Computed values

Task: estimate the PBEsol on HSE06 geometries result for a pair made of a calcium-on-gallium substitution and a magnesium-on-gallium substitution in Ga1 N1 (charge -1, spin 1/2, about Cs symmetry, nucleus: Ga with 4 N at 1.90 to 1.97 Å, 3.43 Å from the atom with the most spin, mean of 2 alike) (remark: the isotropic part lacks core polarization).
Answer: gallium-69 contact hyperfine constant -9.02 MHz and b(⁶⁹Ga) (axial hf term, A∥ = a + 2b) 0.31 MHz